When Cd3HgSe2Te2 (Pmm2) (-2% biaxial strain in the (001) plane) is calculated with PBE+D3, the atomic volume is 32 Å^3/atom.